First-principles data

LDA on r²SCAN+rVV10 geometries run on unsupported (011) nanosheet comprising 8 cationic layers of orthorhombic Pca21-HfO2, c-axis polarization, substitution of 2 Cl for one O on both sides of the slab (1 per side, cell area 37 Å²) (remark: not checked against measurements; includes the effect of the field from its faces' net charge; it may have no barrier to the lower form; only metastable) finished: excess energy per surface area (mean of both faces, relative to the crystal and free HCl and H2O at 0 K) = 0.919 J/m², energy relative to the bulk monoclinic (P21/c) phase and free HCl and H2O at 0 K = 314.8 meV per cation